[HISS] InGaZnO4 (space group P2/m), Si on Ga's site next to a vacancy of Ga, with its cations ordered, net spin 1 μB at charge -1 and 0 μB at charge -2, in a metastable form at charge -1 (remark: one charge is never the lowest (negative U)): offset ΔQ of the potential energy curve minima for charge states -1 and -2 = 3.80 amu^½ Å, largest atom displacement on changing charge state, -1/-2 = 0.22 Å
[DD-r2SCAN] ZnTe, Sn on the Zn site (Sn_Zn), spin magnetic moments of 0 and 1 μB in charge states +2 and +1, respectively: offset ΔQ of the potential energy curve minima for charge states +2 and +1 = 3.32 amu^½ Å, largest atom displacement on changing charge state, +2/+1 = 0.12 Å
[DD-r2SCAN] MgO, Rh on the Mg site (Rh_Mg), spin magnetic moments of 0 and 1 μB in charge states +1 and 0, respectively: offset ΔQ of the potential energy curve minima for charge states +1 and 0 = 1.58 amu^½ Å, largest atom displacement on changing charge state, +1/0 = 0.22 Å
[r2SCAN] ZnO, vacancy–H complex (V_Zn–Hᵢ), spin magnetic moments of 1 and 0 μB in charge states 0 and -1, respectively (remark: depends on the cell's size): offset ΔQ of the potential energy curve minima for charge states 0 and -1 = 0.64 amu^½ Å, largest atom displacement on changing charge state, 0/-1 = 0.04 Å
[r2SCAN] 4H-SiC (space group P63mc), As on Si's site next to interstitial H, on the hexagonal site of Si, net spin 0 μB at charge +2 and 1 μB at charge +1, in a metastable form at charge +1 (remark: one charge is never the lowest (negative U); the pair isn't bound at some charges): offset ΔQ of the potential energy curve minima for charge states +2 and +1 = 1.68 amu^½ Å, largest atom displacement on changing charge state, +2/+1 = 1.12 Å
[DD-r2SCAN] alpha-quartz SiO2 (space group P3221), F on O's site next to interstitial H, net spin 1 μB at charge -1 and 0 μB at charge -2 (remark: it has rearranged away from the named sites; one charge is never the lowest (negative U); the pair isn't bound at some charges): offset ΔQ of the potential energy curve minima for charge states -1 and -2 = 3.56 amu^½ Å, largest atom displacement on changing charge state, -1/-2 = 0.67 Å
[HSE06] substitutional Si on an Hf site near the amorphous HfO₂/amorphous SiO₂ interface, 7-coordinated site (all O) in amorphous HfO₂, 0.3 Å away from interface 2 (remark: one site in one model; the glass itself may hold the carrier; not converged with the cell's size; this method missed its lab check; includes rebonding): total mass-weighted displacement, 0/-2 = 11.7 amu^½ Å
[r2SCAN] Si, Bi–N complex (Bi_Si–Nᵢ), spin magnetic moments of 1 and 0 μB in charge states +1 and 0, respectively: offset ΔQ of the potential energy curve minima for charge states +1 and 0 = 3.68 amu^½ Å, largest atom displacement on changing charge state, +1/0 = 0.20 Å
[DD-r2SCAN] β-Si3N4 (space group P63/m), O on N's site next to a vacancy of N, on the N site with 3 Si neighbours at a mean 1.73 Å and the N site with 3 Si neighbours at a mean 1.74 Å, net spin 0 μB at charge +2 and 1 μB at charge +1, in a metastable form at charge +2 (remark: one charge is never the lowest (negative U); the pair isn't bound at some charges): offset ΔQ of the potential energy curve minima for charge states +2 and +1 = 3.60 amu^½ Å, largest atom displacement on changing charge state, +2/+1 = 0.49 Å
[r2SCAN] wurtzite AlN (space group P63mc), Tc on Al's site, net spin 1 μB at charge +1 and 0 μB at charge 0: offset ΔQ of the potential energy curve minima for charge states +1 and 0 = 1.44 amu^½ Å, largest atom displacement on changing charge state, +1/0 = 0.12 Å
[DD-r2SCAN] GaN, Mn–Sn complex (Mn_Ga–Sn_Ga), spin magnetic moments of 3 and 4 μB in charge states +2 and +1, respectively (remark: the pair isn't bound at some charges): offset ΔQ of the potential energy curve minima for charge states +2 and +1 = 1.43 amu^½ Å, largest atom displacement on changing charge state, +2/+1 = 0.14 Å
[HSE06] GaAs, Nb on the Ga site (Nb_Ga), spin magnetic moments of 1 and 2 μB in charge states +1 and 0, respectively: offset ΔQ of the potential energy curve minima for charge states +1 and 0 = 1.36 amu^½ Å, largest atom displacement on changing charge state, +1/0 = 0.05 Å
[HSE06] HfZrO4 (space group Pc), Rh on Hf's site, net spin 1 μB at charge -4 and 0 μB at charge -5, in a metastable form at charge -4 (remark: it has rearranged away from the named sites; one charge is never the lowest (negative U)): offset ΔQ of the potential energy curve minima for charge states -4 and -5 = 3.31 amu^½ Å, largest atom displacement on changing charge state, -4/-5 = 0.26 Å
[HISS] monoclinic ZrO₂ (space group P2₁/c), As on the O site (As_O), oxygen site having 4 zirconium neighbours, mean distance 2.21 Å, excess of spin-up over spin-down worth 0 μB at charge +3 and 1 μB at charge +2, charge +2 relaxed to a metastable form (remark: it has rearranged away from the named sites; one charge is never the lowest (negative U)): offset ΔQ of the potential energy curve minima for charge states +3 and +2 = 1.90 amu^½ Å, largest atom displacement on changing charge state, +3/+2 = 0.14 Å
[r2SCAN] baddeleyite-type HfO₂, C–Si complex (C_O–Si_Hf), oxygen site having 4 hafnium neighbours, mean distance 2.20 Å, excess of spin-up over spin-down worth 1 μB at charge +1 and 0 μB at charge 0 (remark: it has rearranged away from the named sites; one charge is never the lowest (negative U)): offset ΔQ of the potential energy curve minima for charge states +1 and 0 = 2.73 amu^½ Å, largest atom displacement on changing charge state, +1/0 = 0.16 Å
[HSE06] H_i near the SiO₂/4H-SiC(11-20) interface, d = 1.8 Å from interface 1 into a-SiO₂, bonding: 1 O (q = +1), 1 O (q = -1) (remark: one site in one model; a metastable level; its rebonding leaves an atom further out short of a bond; the defect moves or rebonds away from this site; the H stays a proton, with its electrons on the stack's own atoms; its depth differs with its charge; this method missed its lab check; includes rebonding): total mass-weighted displacement, +1/0 = 3.8 amu^½ Å